We ran GGA-PBE on substitutional Al on the Co site (Al_Co) (site 2 of 2) in C14 Co2Ta (1 in 24) and found that its density of states within about 0.4 eV of the Fermi level is 1.398 states/eV per atom, its spin polarisation near the Fermi level is -7.96 % and its largest spin moment on one atom is 0.709 μB.
We ran r²SCAN on Zr5Al2C3 (R-3m) and found that its density of states within about 0.4 eV of the Fermi level is 0.307 states/eV per atom.
When a 2D sheet of HfS2Se2Sn is calculated with r²SCAN, the density of states within about 0.4 eV of the Fermi level is 0.114 states/eV per atom.
We ran PBE+D3(BJ) on MoS4Zr (Cm, no. 8) (remark: doubtful) and found that its density of states within about 0.4 eV of the Fermi level is 0.204 states/eV per atom.
When Th3FePt2Pb3 (P-6) is calculated with rev-vdW-DF2, the density of states within about 0.4 eV of the Fermi level is 0.694 states/eV per atom.
When substitutional Sb on the Si site (Sb_Si) in Fe2Si2Y (I4/mmm, no. 139) (1 in 10) is calculated with LDA (remark: doubtful), the density of states within about 0.4 eV of the Fermi level is 0.821 states/eV per atom.
We ran GGA-PBEsol on substitutional Pb on the Si site (Pb_Si) in CuLaSi (P63/mmc, no. 194) (1 in 8) and found that its density of states within about 0.4 eV of the Fermi level is 0.608 states/eV per atom.
When substitutional Sb on the Sn site (Sb_Sn) in Heusler Fe2SnTi (1 in 8) is calculated with r²SCAN, the density of states within about 0.4 eV of the Fermi level is 0.904 states/eV per atom, the net spin moment of the cell is 21.03 μB and the largest spin moment on one atom is 1.924 μB.